r2SCAN+SOC gives LaPd2SbP (Cmme, #67) a N(E) within ~0.4 eV of E_F of 0.361 states/eV per atom.
BEEF-vdW predicts that Fe5Al3 (Im-3m, #229) has a N(E) within ~0.4 eV of E_F of 1.210 states/eV per atom, an electron spin polarization in an energy window around E_F of -45.69 % and a maximum site-projected spin moment of 2.503 μB.
DFT (r2SCAN) gives Mn_Ni (site 1 of 2) in HfMoNi6 (P-6m2, #187) (1 in 18) a N(E) within ~0.4 eV of E_F of 0.740 states/eV per atom.
r2SCAN-L gives neutral O_i in Ti2SiAs3 (P-4m2, #115) (24-atom cell) a N(E) within ~0.4 eV of E_F of 0.343 states/eV per atom.
r2SCAN+D3(BJ) predicts that Hf substituting for Zr (site 2 of 3) in Zr3S2Te4 (P3m1) (1 in 12) (remark: doubtful) has a N(E) within ~0.4 eV of E_F of 0.197 states/eV per atom.
DFT (PBEsol) gives Co_Sn in A15 Ta3Sn (12.5% Co) a N(E) within ~0.4 eV of E_F of 1.028 states/eV per atom.
TM gives Ti5Ge3 (P6_3/mcm, #193) a N(E) within ~0.4 eV of E_F of 0.727 states/eV per atom.
DFT (PBEsol) predicts that La2SeS (P4/mmm, #123) has a N(E) within ~0.4 eV of E_F of 0.526 states/eV per atom, a maximum phonon frequency at Γ (simulation cell) of 234.3 cm^-1 and a mixing enthalpy with respect to Fm-3m LaS and Fm-3m LaSe of 20.29 meV per atom.
DFT (r2SCAN) gives Ga_Zn in Sc2RuZn4 (P4/nmm, #129) (1 in 16) a N(E) within ~0.4 eV of E_F of 0.293 states/eV per atom.
hybrid DFT (HSE06) predicts that a neutral N-on-Ga antisite in SrCuGaN (P4/nmm) (32-atom cell) has a N(E) within ~0.4 eV of E_F of 0.247 states/eV per atom.
HSE03 gives BaLaCo2O5 (P4/mmm, #123) a N(E) within ~0.4 eV of E_F of 0.064 states/eV per atom, an electron spin polarization in an energy window around E_F of 4.43 % and a maximum site-projected spin moment of 2.835 μB.
r2SCAN+D3(BJ)-ATM gives TiV3C2Ge2 (P3m1) a N(E) within ~0.4 eV of E_F of 0.562 states/eV per atom.
DFT (PBEsol) predicts that Pb_Al in CoPt2Al (P4/mmm, #123) (1 in 8) has a N(E) within ~0.4 eV of E_F of 1.027 states/eV per atom, an electron spin polarization in an energy window around E_F of -59.43 %, a cell spin magnetic moment of 13.94 μB and a maximum site-projected spin moment of 1.527 μB.
DFT (PBEsol) gives Ga_Pt (next to 4 Al and 8 Pt) in ScPt6Al (P4/mmm, #123) (1 in 24) a N(E) within ~0.4 eV of E_F of 0.450 states/eV per atom.
DFT (PBEsol) predicts that neutral V_Ge (site 1 of 6) in SnGe (P3m1, #156) (36-atom cell) has a N(E) within ~0.4 eV of E_F of 0.270 states/eV per atom.
HISS gives Si_Ge (9-fold site) in Ca5Ge3H (Fmmm, #69) (1 in 12) a N(E) within ~0.4 eV of E_F of 0.405 states/eV per atom.